| Crystal | Theory | Remark | Reaction energy with each species adsorbed separately [eV] |
|---|---|---|---|
| the reaction CH3CHNHCH3* → CH3CNHCH3* + H* on Ru(0001) | r2SCAN+rVV10//rev-vdW-DF2 | not checked against measurements | -0.31 |
| elementary step cyclo[C(CH3)CH2CH2CH2CH2CH2]* → cyclo[C(CH3)CH2CH2CH2CH2CH]* + H* on the Mo(110) surface | r2SCAN+rVV10//rev-vdW-DF2 | not checked against measurements | -0.87 |